Calculated properties

Formula	Symmetry	System	Method	Remark	Surface energy γ [J/m2]
ZrHfCN (11-20) surface	P3m1, #156	8.0 Å thin film	BEEF-vdW	doubtful: it includes the strain energy of another functional's geometry	2.86